Calculated properties

When monoclinic Rb₂CuVTe₂Se₂ [C2/c] is calculated with GGA-PBEsol, the calculated density is 4.62 g/cm3 and the energy above the convex hull of competing phases is 2 meV/atom.

We ran r²SCAN on orthorhombic CaLaAl₂O₅F [Pmma] and found that its calculated density is 5.21 g/cm3, its energy above the convex hull of competing phases is 59 meV/atom and its crystal binding energy relative to isolated atoms is 6.38 eV atom⁻¹.